DFT results

Crystal	Symmetry	Case	experiment	Method	Calculated widest gap in the density of states around E_F [eV]	Calculated gap between the highest occupied and lowest unoccupied levels [eV]
Li16TaNbP8O	R3	neutral Cu interstitial, 27-atom cell	-	WC	1.420	0.000
GeO8Sn3	Immm, No. 71	-	-	GLLB-SC	2.493	2.493
As2B5P3	Imm2, No. 44	-	-	DFT-LDA	1.073	1.073
dicopper oxide (Cu2O)	R-3m, No. 166	-	Cu2O (cubic): band gap = 2.17 eV (0 K, direct)	hybrid DFT (HSE06)	2.586	2.586